First-principles data

We ran PBE0-D3(BJ)/SMD//B3LYP-D4 on aqueous Ti–N bond cleavage by H<sub>2</sub>O<sub>2</sub> (O–O bond intact) in the TiF<sub>3</sub>-NH<sub>2</sub> cluster model of an oxidized titanium nitride surface (explicit solvation by 3 further H2O, 1 mol dm⁻³ etchant, mechanism in which the metal first coordinates the new ligand) (remark: this method missed its lab check; no saddle was found, so a constrained structure stands in for it; includes the metal's uptake of water; the metal may hold too few waters) and found that its Gibbs energy of the first transition state relative to the separated reactants (Ti-O forms, 25 °C) is -69.9 kJ/mol.